rev-vdW-DF2 gives the band of the C-H stretch of CH bonded to two C and Cu (one mode per cell) at the reacting site after the step aniline → NHPh* + H* (aniline dissociates at a bond to H) on pristine Cu(111) (cell area 0.9 nm²) (remark: the product may have lower forms) a mean length of the stretching bonds of 1.097 Å. HSE06 gives F on O's site in amorphous In-Zn oxide (In:Zn = 1:3) (at an O site originally bonded to In at 2.08 Å, In at 2.11 Å, Zn at 2.15 Å, In at 2.35 Å, Fermi level at the conduction band minimum, against ½F2 and ½O2) (remark: a learned potential made the glass; not checked against measurements; one site in one model; in a larger cell the conduction band may take its electrons) a formation energy (charge -1) of 2.16 eV. r2SCAN-D4/SMD//B3LYP-D4 predicts that the aqueous cleavage of the Ge-O bond of GeCl3-OGeH3 (a cluster model of GeO2) by H2O2 (keeping its O-O bond) (3 further explicit waters, etchant at 1 mol/L, associative path) (remark: this method missed its lab check; in ωB97M-V/SMD it lies below a neighboring minimum, so is no barrier from that side) has a Gibbs energy of the fifth transition state relative to the separated reactants (H transfer, 25 °C) of 38.8 kJ/mol and a Gibbs energy of the sixth transition state relative to the separated reactants (H transfer, 25 °C) of 32.7 kJ/mol. optB88-vdW//r2SCAN+rVV10 gives (cyclopentadienyl)tris(dimethylamido)hafnium adsorbed on a full inhibitor layer of 2,2,6,6-tetramethyl-3,5-heptanedione (enol) (bound by Hthd → C11H19O2* + ½ H2; 1.3 per nm²) on bare W(110) (1.48 nm² cell) (remark: not checked against measurements) a molecular adsorption energy (negative if bound) of -0.93 eV. r2SCAN gives Ru (space group P63/mmc) a volume of 13.6 Å³ per atom. r2SCAN with spin–orbit coupling gives Heusler Ni2HfAl (space group Fm-3m) (remark: not checked against measurements) a squared Drude plasma energy of 21.4 eV². r2SCAN on HSE06 geometries predicts that the hydrogen-hydrogen pair (H(i)–H(i)) in baddeleyite-type hafnium dioxide (charge +1, spin 1/2, about C1 symmetry, nucleus: H with 1 O at 0.98 Å and 1 Hf at 2.37 Å, part of the defect, 3.11 Å from the atom with the most spin) (remark: this charge is never the stable one) has an isotropic ¹H hyperfine coupling a of 0.74 MHz, an axial ¹H hyperfine coupling b (A∥ = a + 2b) of 1.08 MHz and a net spin on the atom (in its Voronoi cell) of 0.003 electrons. r2SCAN gives In-site W with added H close to the a-Al2O3/a-In3GaZn2O8 interface (2.5 Å from interface 1 on the amorphous In3GaZn2O8 side) (remark: one site in one model; a metastable level in HSE06; the glass itself may hold the carrier; includes a wider rearrangement of the stack; the same calculation in HSE06 missed its lab check) a transition level above valence band of amorphous In3GaZn2O8 (+3/+2) of 1.02 eV.